First-principles data

CrO$_5$P (P4/n) by r2SCAN+U+rVV10 -> barrier to sliding 19.35 meV/Å², barrier to sliding, at the harder gap if there are two 19.35 meV/Å²
Ag$_3$InI$_6$ (silver indium iodide) (P2$_1$), (012) facet by r2SCAN+rVV10 (remark: perhaps lowered by a distortion) -> surface energy 0.2 J/m²
BaMg4Ge3 (P4/mmm) by DFT-r2SCAN -> formation energy -0.5 eV per atom
Hf3PdC (Cmcm), (130) surface by DFT-r2SCAN -> work function 3.9 eV
NaTlO$_2$ (sodium thallium oxide) (R-3m) by DFT-r2SCAN -> net magnetic moment 0.0 μB per atom
M'-TbTaO4, NM calculation by r2SCAN+rVV10 -> density 9.12 g/cm³
NaPO3 (P-1) by DFT-r2SCAN -> formation energy -2.4 eV per atom [experimental value: (NaPO3)3 (Pnma): formation enthalpy = -873 kcal/mol (298 K)]
Ga$_2$SrB$_2$O$_7$ (Cmcm) by the study of doping limits (r2SCAN, against HSE06's band edges) -> n-type doping limit below the conduction-band bottom 0.88 eV